transition-state theory on optB88-vdW//r2SCAN+rVV10 (no better than guessing on published processes) run on bare W(110) versus bare amorphous HfO2, initial uptake of tetrakis(dimethylamido)hafnium with no inhibitor, partial pressure of the precursor: 10 Pa (remark: r2SCAN+rVV10 missed its lab check on sticking probabilities; first steps on ideal surfaces, not a film's selectivity; one patch of a glass that a learned potential made; this approach missed its lab check on selectivity; uptake on W(110) may be too high; uptake on bare HfO2 may be too high) finished: log10 of the uptake rate on W(110) over that on bare HfO2 (150 °C) = 0.0, log10 of the uptake rate on W(110) over that on bare HfO2 (250 °C) = 0.0, log10 of the uptake rate on W(110) over that on bare HfO2 (350 °C) = 0.0